{"formula": "4H-SiC", "case": "Al_Si-Cᵢ pair, 4H polytype, charge 0, spin 1/2, on the quasi-cubic site of Si, about Cs symmetry, nucleus: Si with 5 C at 1.84 to 1.98 Å, 1.98 Å from the atom with the most spin", "xc": "DD-PBE0 on HSE06 geometries", "N↑ − N↓ in the atom's Voronoi cell [electrons]": 0.047}
{"formula": "monoclinic HfO₂", "case": "point defect Si_Hf, charge +1, spin 1/2, about C1 symmetry, nucleus: Hf with 7 O at 2.03 to 2.27 Å, 2.15 Å from the atom with the most spin", "xc": "r2SCAN on HSE06 geometries", "N↑ − N↓ in the atom's Voronoi cell [electrons]": -0.003}